First-principles data

Calculations on tetragonal Co7FeNb8Si8 [P-4m2, No. 115] (dopants on mutually distant sites) with CHGNet 0.3.0 (machine-learned potential) yield a pair interaction energy E_int (negative values indicate attraction) of -0.005 eV.
With HSE06, we obtain for cubic IrAsTe [P213, No. 198] a heat of formation of -0.64 eV atom⁻¹.
With PET-OMat-S (machine-learned potential), we obtain for MoPd2Au2 [P-3m1] a K_0 of 154 GPa.
Calculations on a neutral aluminum-site vacancy (V(Al)) (site 1 of 3) in rhombohedral Al3Ga3InN7 [R3m, No. 160] (pure-element reservoirs, 42-atom supercell) with r2SCAN+rVV10 yield a ΔE_f of 9.08 eV.
With PBEsol, we obtain for indium at the aluminum position (In(Al)) in a sheet of Al2MgSe4 (substituted fraction x = 1/8) an electron affinity χ of 3.90 eV.
With r2SCAN, we obtain for palladium at the ruthenium position (Pd(Ru)) in cubic Ga6IrRuBa2 [Fm-3m, No. 225] (substituted fraction x = 1/4) an average DOS within approximately ±0.4 eV of the Fermi level of 0.398 states/eV per atom.
With PBEsol+DMFT, we obtain for a neutral nickel-site vacancy (V(Ni)) in cubic NiFeSr2O6 [Fm-3m, No. 225] (40-atom supercell) a maximum dynamically screened moment of a d shell in the paramagnetic state of 3.073 μB and a maximum equal-time d-shell moment of 3.311 μB.
Calculations on monoclinic ZnHg2Cd2S5(010) [Cm, No. 8] (6.1 Å slab) with HSE12s yield a calculated minimum direct band gap of 2.414 eV.
With r2SCAN+rVV10, we obtain for the (11-20) surface of NiPtO3 [R-3] (5.1 Å film) (remark: not the ground state) a largest local magnetic moment (spin contribution) of 1.459 μB.
Calculations on tetragonal AuAgPd4Cr2 [I4/mmm, No. 139] with HSE06 yield a mean atomic volume of 15.7 Å³ per atom.
With r2SCAN, we obtain for a neutral tantalum-site vacancy (V(Ta)) in a sheet of TaNaOCl4 (pure-element reservoirs, 28-atom supercell) a ΔE_f of 13.32 eV.
With HSE06, we obtain for sulfur at the iodine position (S(I)) (site 1 of 2) in triclinic FeCuBr2I2 [P1, No. 1] (substituted fraction x = 1/8) a calculated largest energy gap near the Fermi level of 1.285 eV, a calculated E_LUMO − E_HOMO of 1.285 eV, a cell spin magnetic moment of 1 μB and a largest local magnetic moment (spin contribution) of 3.930 μB.